1. 4H-silicon carbide, zinc at the silicon position, 4H polytype, Si(h) site, q = -2, no phonon-carrier scattering, defect concentration 1×10²⁰ cm⁻³, directionally averaged: r2SCAN + T-matrix and Boltzmann transport (remark: this method missed its lab check on dopants that give free carriers; the defect's scattering is probably a little low) lattice thermal conductivity κ_L at 300 K for a boundary mean free path of 20 nm 25.1 W/mK, lattice thermal conductivity κ_L at 300 K for a boundary mean free path of 100 nm 53.8 W/mK, lattice thermal conductivity κ_L at 300 K for a boundary mean free path of 1000 nm 96.5 W/mK